Computed values

Q: What does r2SCAN + SOC give for orthorhombic LaPt (Cmcm) (r2SCAN structure, axes a < c < b)?
A: The product ρλ of resistivity and mean free path (constant mean free path, along a) is 11.8 ×10⁻¹⁶ Ω m², the product ρλ of resistivity and mean free path (constant mean free path, along b) is 20.0 ×10⁻¹⁶ Ω m², the product ρλ of resistivity and mean free path (constant mean free path, along c) is 9.29 ×10⁻¹⁶ Ω m² and the product ρλ of resistivity and mean free path (constant mean free path, from the conductivity's mean over directions) is 12.4 ×10⁻¹⁶ Ω m².

Task: estimate the PBEsol result for orthorhombic ZrIr (Cmcm) (remark: not checked against measurements).
Answer: product ρλ of resistivity and mean free path (constant mean free path, along a) 9.53 ×10⁻¹⁶ Ω m², product ρλ of resistivity and mean free path (constant mean free path, along b) 40.9 ×10⁻¹⁶ Ω m², product ρλ of resistivity and mean free path (constant mean free path, along c) 19.7 ×10⁻¹⁶ Ω m² and product ρλ of resistivity and mean free path (constant mean free path, averaged over directions) 16.7 ×10⁻¹⁶ Ω m²

Q: What does r2SCAN + SOC give for rock-salt LaTe (Fm3̄m) (r2SCAN structure) (remark: without dispersion, so weakly bound layers or chains may lie too far apart)?
A: The product ρλ of resistivity and mean free path (constant mean free path) is 14.2 ×10⁻¹⁶ Ω m².

Task: estimate the LAK result for PdAsS (P213) (r2SCAN structure).
Answer: product ρλ of resistivity and mean free path (constant mean free path) 24.5 ×10⁻¹⁶ Ω m²

Q: What does r2SCAN + SOC give for tetragonal W₅Si₃ (r2SCAN structure)?
A: The product ρλ of resistivity and mean free path (constant mean free path, along a) is 15.9 ×10⁻¹⁶ Ω m², the product ρλ of resistivity and mean free path (constant mean free path, along c) is 19.3 ×10⁻¹⁶ Ω m² and the product ρλ of resistivity and mean free path (constant mean free path, from the conductivity's mean over directions) is 16.9 ×10⁻¹⁶ Ω m².

Task: estimate the HSE06 result for WC-type MoC (r2SCAN structure).
Answer: product ρλ of resistivity and mean free path (constant mean free path, along a) 18.5 ×10⁻¹⁶ Ω m², product ρλ of resistivity and mean free path (constant mean free path, along c) 23.8 ×10⁻¹⁶ Ω m² and product ρλ of resistivity and mean free path (constant mean free path, from the conductivity's mean over directions) 20.0 ×10⁻¹⁶ Ω m²

Q: What does r²SCAN give for BaZn5 (Cmcm) (r2SCAN structure, axes c < b < a)?
A: The product ρλ of resistivity and mean free path (constant mean free path, along a) is 25.0 ×10⁻¹⁶ Ω m², the product ρλ of resistivity and mean free path (constant mean free path, along b) is 20.0 ×10⁻¹⁶ Ω m², the product ρλ of resistivity and mean free path (constant mean free path, along c) is 15.3 ×10⁻¹⁶ Ω m² and the product ρλ of resistivity and mean free path (constant mean free path, from the conductivity's mean over directions) is 19.3 ×10⁻¹⁶ Ω m².

Task: estimate the RPBE result for Ti2AlN (P63/mmc) (remark: not checked against measurements).
Answer: product ρλ of resistivity and mean free path (constant mean free path, along a) 14.5 ×10⁻¹⁶ Ω m², product ρλ of resistivity and mean free path (constant mean free path, along c) 14.5 ×10⁻¹⁶ Ω m² and product ρλ of resistivity and mean free path (constant mean free path, averaged over directions) 14.5 ×10⁻¹⁶ Ω m²

Q: What does r2SCAN + SOC give for Pd2Zn (Pnma) (r2SCAN structure, axes b < a < c)?
A: The product ρλ of resistivity and mean free path (constant mean free path, along a) is 14.3 ×10⁻¹⁶ Ω m², the product ρλ of resistivity and mean free path (constant mean free path, along b) is 27.0 ×10⁻¹⁶ Ω m², the product ρλ of resistivity and mean free path (constant mean free path, along c) is 15.2 ×10⁻¹⁶ Ω m² and the product ρλ of resistivity and mean free path (constant mean free path, from the conductivity's mean over directions) is 17.4 ×10⁻¹⁶ Ω m².

Task: estimate the r2SCAN + SOC result for Ni2CuSb (Fm-3m) (r2SCAN structure) (remark: the lattice has imaginary phonons at 295 K in one or more functionals).
Answer: product ρλ of resistivity and mean free path (constant mean free path) 7.62 ×10⁻¹⁶ Ω m²

Q: What does LAK give for rock-salt SnAs (Fm3̄m) (remark: not checked against measurements)?
A: The product ρλ of resistivity and mean free path (constant mean free path) is 9.76 ×10⁻¹⁶ Ω m².

Task: estimate the r²SCAN result for C15 ZrNi₂ (r2SCAN structure) (remark: the lattice has imaginary phonons at 295 K in one or more functionals).
Answer: product ρλ of resistivity and mean free path (constant mean free path) 10.7 ×10⁻¹⁶ Ω m²

Task: estimate the HSE06 result for tetragonal YAu₂ (I4/mmm) (r2SCAN structure).
Answer: product ρλ of resistivity and mean free path (constant mean free path, along a) 17.5 ×10⁻¹⁶ Ω m², product ρλ of resistivity and mean free path (constant mean free path, along c) 15.1 ×10⁻¹⁶ Ω m² and product ρλ of resistivity and mean free path (constant mean free path, from the conductivity's mean over directions) 16.6 ×10⁻¹⁶ Ω m²

Task: estimate the r2SCAN + SOC result for Sr (Im-3m) (r2SCAN structure).
Answer: product ρλ of resistivity and mean free path (constant mean free path) 26.6 ×10⁻¹⁶ Ω m²

Task: estimate the HSE06 result for Mo₂GaC MAX phase (P6₃/mmc) (r2SCAN structure).
Answer: product ρλ of resistivity and mean free path (constant mean free path, along a) 7.89 ×10⁻¹⁶ Ω m², product ρλ of resistivity and mean free path (constant mean free path, along c) 19.6 ×10⁻¹⁶ Ω m² and product ρλ of resistivity and mean free path (constant mean free path, from the conductivity's mean over directions) 9.85 ×10⁻¹⁶ Ω m²

Q: What does RPBE give for L21 MgNi₂Sn (remark: not checked against measurements)?
A: The product ρλ of resistivity and mean free path (constant mean free path) is 8.51 ×10⁻¹⁶ Ω m².